We ran DD-RSH-CAM on Y(Ti) in tetragonal perovskite BTO (remark: the perfect host is probably unstable at 0 K) and found that its shortest Y–O separation, defect charge +1 is 2.14 Å and its off-center displacement of Y (charge state +1) is 0.07 Å.